Computed values

tetragonal LaMn2Si2 (I4/mmm, no. 139)
functional: DFT (r2SCAN)
ρ: 5.48 g cm⁻³
energy relative to the most stable decomposition products: -79 meV per atom
cohesive energy: 4.58 eV/atom
DOS(EF): 0.58 per eV per atom